Calculated properties

formula, symmetry, case, method, result
MgK2B4N4H20, I41/a, mobile electrons, r²SCAN+SOC, Seebeck coefficient at 600 K (doping 1e+18 per cm³) -591 μV/K; Seebeck coefficient at 600 K (doping 1e+19 per cm³) -393 μV/K; Seebeck coefficient at 600 K (doping 1e+20 per cm³) -203 μV/K; Seebeck coefficient at 600 K (doping 1e+21 per cm³) -44 μV/K
C3H8CaNO7P, P21, mobile electrons, HSE06+SOC, Seebeck coefficient at 300 K (doping 1e+18 per cm³) -634 μV/K; Seebeck coefficient at 300 K (doping 1e+19 per cm³) -436 μV/K; Seebeck coefficient at 300 K (doping 1e+20 per cm³) -242 μV/K; Seebeck coefficient at 300 K (doping 1e+21 per cm³) -80 μV/K